First-principles data

Q: What does r²SCAN on HSE06 geometries give for a B-on-N antisite paired with a C dopant on a N site in hexagonal BN (q = 0, S = 1/2, approximately C1 symmetry, experimental lattice)?
A: The net unpaired spin on all boron atoms combined is 0.77 electrons, the net unpaired spin on all carbon atoms combined is 0.08 electrons and the net unpaired spin on all nitrogen atoms combined is 0.15 electrons.